At the r2SCAN level, β-hafnium molybdate (C2/c) (biaxially strained by -1% in the (001) plane) shows an ε(0) of 12.4.

According to r2SCAN, Sc₄La₃BiO₁₂ (P1) (biaxially strained by -2% in the (001) plane) has an ε(0) of 40.6.

According to r2SCAN, ordered Hf₀.₅Ti₀.₅SnC₂ (P3m1) (biaxially strained by -1% in the (112̄0) plane) has an ε(0) of 16.9.

At the PBEsol level, BeCdSnSiP₄ (I4̄) shows an ε(0) of 13.5.

According to PBEsol, LiZrIrSn (F4̄3m) has an ε(0) of 27.6.

At the PBEsol level, Sr₂ScNbO₆ (C2/m) shows an ε(0) of 43.5.

According to PBEsol, Li₂PbCl₄ (C2/m) has an ε(0) of 9.4.

According to PBEsol, K₂TlInBr₄ (P2/m) has an ε(0) of 12.0.

At the PBEsol level, NaHCl₂ (Pnnm) shows an ε(0) of 7.8.

At the r2SCAN level, SrAl2Te4 (I422) shows an ε(0) of 11.3.

According to r2SCAN+D4, BaSiP₂O₈ (C2/m) has an ε(0) of 7.8.

At the r2SCAN level, Rb₂TlInO₄ (P2/m) (+2% biaxial (010) strain at constant perpendicular cell length) shows an ε(0) of 13.4.

According to PBEsol, Mg₂AgInTe₄ (I4̄2m) (remark: doubtful) has an ε(0) of 10.2.

At the r2SCAN level, ordered Cs₀.₅K₁.₅AgAs (Pm) shows an ε(0) of 11.3.

At the PBEsol level, ordered Li₀.₅Na₀.₅AlS₂ (I4̄) shows an ε(0) of 7.2.

At the r2SCAN level, Ca2LaNbO6 (R-3) shows an ε(0) of 36.7. In experiments on Ca2LaNbO6 (P21/c), the static permittivity is 20.6 (ceramic, at 9.4 GHz).

According to PBEsol, ordered ZnSn₀.₅Si₀.₅O₃ (R3) has an ε(0) of 18.0.

According to PBEsol, LiCaCoH₆ (F4̄3m) (biaxially strained by +1% in the (110) plane) has an ε(0) of 11.7.

According to PBEsol, LiAg₃I₄ (I4̄2m) has an ε(0) of 6.4.

According to r2SCAN, BaPbBO₃Br (P3) has an ε(0) of 8.7.

According to r2SCAN+D3(BJ), Li₂SiS₃ (Cmc2₁) (at a pressure of 6 GPa) has an ε(0) of 6.3.

At the PBEsol level, KLu₂NbO₆ (R3) shows an ε(0) of 15.0.

According to PBEsol, wurtzite-derived Zn₂PN₃ (uniaxial strain ε = -2% along [100]) has an ε(0) of 10.6.

According to PBEsol, YInS2 (R-3m) has an ε(0) of 33.7.